Formula & Case & Functional & Remark & Si 2p3/2 core-level shift with respect to Si bound to 3 H and another Si in gaseous Si₂H₆ [eV] \\
\hline
fluorinated monoclinic HfO2(001), with 7.6 bridging F per nm² & Si atom (bonded to 3 H and Si; 2.7 Å above the adsorbate-free surface's top heavy atom) of intact adsorbed Si2H6, coverage 0.95 per nm² & PBEsol ΔSCF on r2SCAN+rVV10 geometries & not checked against measurements; one of several forms of this termination; the surface is metastable, as it has a lower form & -0.61 \\